DFT results

- a-Si3N4 carrying 4.3 F and 4.3 NH per square nanometre, Zr atom (bonded to 4 Cl, and to N of the surface) of intact adsorbed ZrCl4, θ = 0.86 nm⁻²: PBEsol ΔSCF on r²SCAN+rVV10 geometries (remark: its lab check passed, but had no case like this; one small patch, and a learned potential made the glass; the surface is metastable, as it has a lower form; its calibration, in a metal, may not carry over; less sure for a transition metal in a compound) EB(Zr 3d5/2) (adsorbate-free surface E_vac = 0, calibrated to one experimental line) 187.01 eV
- ZrO2(001) (monoclinic, hydroxylated, bridging OH at 7.5 nm⁻²), surface Zr atom (bonded to 6 O, and to Cl of the adsorbate; 1.1 Å below the adsorbate-free surface's top heavy atom) beside the adsorbed product of the step O-H* + AlCl3 → O-AlCl2* + HCl, θ = 0.93 nm⁻²: PBEsol ΔSCF on r²SCAN+rVV10 geometries (remark: its lab check passed, but had no case like this; its calibration, in a metal, may not carry over; the product may have lower forms; less sure for a transition metal in a compound) EB(Zr 3d5/2) (adsorbate-free surface E_vac = 0, calibrated to one experimental line) 186.25 eV
- bare W(110), Zr atom (bonded to 3 N, H and 2 C, and to W of the surface) of intact adsorbed ZrCp(NMe2)3, coverage 0.88 per nm²: PBEsol ΔSCF on r²SCAN+rVV10 geometries (remark: its lab check passed, but had no case like this; partly dissociated, with a bond stretched by over 18%; its calibration, in a metal, may not carry over; less sure for a transition metal in a compound) EB(Zr 3d5/2) (EF = 0, calibrated to one experimental line) 179.84 eV
- F–Si(100)(2×1) with one Si–F bond per dimer atom, Zr atom (bonded to 3 N and 5 C, and to F of the surface) of intact adsorbed ZrCp(NMe2)3, θ = 0.85 nm⁻²: HSE06 ΔSCF on r²SCAN+rVV10 geometries (remark: its lab check passed, but had no case like this; its calibration, in a metal, may not carry over; at best metastable, as a reacted form is lower; less sure for a transition metal in a compound) EB(Zr 3d5/2) (adsorbate-free surface E_vac = 0, calibrated to one experimental line) 186.74 eV